We ran r2SCAN+rVV10 on rescaled PBEsol geometries on the F adatom on the (110) surface of nickel monoaluminide in Pm3̄m (F adsorbed in the middle of the terrace on unreconstructed vicinal (5 4 1̄), binding to 1 terrace Al, 10.5 Å wide terraces, one F every 9.9 Å along the [11̄1] step direction) (remark: not checked against measurements) and found that its ΔE vs. lowest-energy terrace site is 0.08 eV.
We ran PBEsol on the F adatom on the (111) surface of rhodium metal in Fm3̄m (stepped (332) slab, no reconstruction, step type: B (close-packed, triangular microfacet), terrace width: 12.3 Å, coverage: 1 F per 8.0 Å of step, site: step, bonded neighbors: 2 edge Rh) (remark: not checked against measurements) and found that its ΔE vs. lowest-energy terrace site is -0.39 eV.
We ran r2SCAN+rVV10 on rescaled PBEsol geometries on the B adatom on the (0001) surface of ruthenium in P6₃/mmc (unreconstructed, B-type step (close-packed, triangular microfacet) of vicinal (011̄9), terraces averaging 10.5 Å, steps alternating A and B, B at the step every 8.1 Å along it, bound to 1 Ru at the edge, 1 Ru in the terrace and 2 Ru at the foot of the step) (remark: not checked against measurements) and found that its ΔE vs. lowest-energy terrace site is -0.23 eV.
When the H adatom on the (111) surface of cobalt in Fm3̄m (unreconstructed vicinal (332), B steps (close-packed, triangular microfacet), 11.3 Å terraces, H in the hcp hollow at the step, one per 7.3 Å of step, bonded to 2 terrace and 1 step-edge Co) is calculated with PBEsol (remark: not checked against measurements), the ΔE vs. lowest-energy terrace site is 0.06 eV.
When the O adatom on the (110) surface of ruthenium aluminide in Pm3̄m (bulk-terminated stepped (5 4 1̄) surface, step edge along [11̄1], terrace width 10.9 Å, one O per 10.3 Å of step length, step site coordinated to 1 Al and 1 Ru at the step edge plus 1 Ru on the terrace) is calculated with RPBE on rescaled PBEsol geometries (remark: not checked against measurements), the ΔE vs. lowest-energy terrace site is -0.07 eV.
When the C adatom on the (111) surface of iridium in Fm3̄m (stepped (332) slab, no reconstruction, step type: B (close-packed, triangular microfacet), terrace width: 12.5 Å, coverage: 1 C per 8.1 Å of step, site: step, Ir coordination: 1 edge + 1 terrace + 2 foot) is calculated with r2SCAN+rVV10 on rescaled PBEsol geometries (remark: not checked against measurements), the ΔE vs. lowest-energy terrace site is -0.13 eV.
We ran r2SCAN+rVV10 on rescaled PBEsol geometries on the Cl adatom on the (111) surface of aluminum in Fm3̄m (Cl adsorbed mid-terrace on unreconstructed vicinal (332), coordinated to 2 terrace Al, close-packed B-type steps (triangular microfacet), terrace width 13.1 Å, one Cl per 8.5 Å of step) (remark: not checked against measurements) and found that its ΔE vs. lowest-energy terrace site is 0.15 eV.